Simulation summary

[BEEF-vdW] Fe7Ga3 (C2/m), (100) surface, 12.7 Å film: magnetization M = 1.6 μ_B/atom
[r²SCAN] SbTe (P-3m1), P substituting for Sb (site 2 of 3), 1 in 24: computed E_LUMO − E_HOMO = 0.047 eV